{"compound": "tetragonal Au₁₂InMg₃", "space_group": "P4/mmm", "method": "BLYP", "near-Fermi-level density of states (DOS, window half-width ≈ 0.4 eV) [states/eV per atom]": 0.309}
{"compound": "rhombohedral Co₈V₅ (101̄1) surface", "space_group": "R3̄m", "system": "thickness t = 7.8 Å", "method": "MEAM (force field)", "surface energy γ [J/m^2]": 2.27}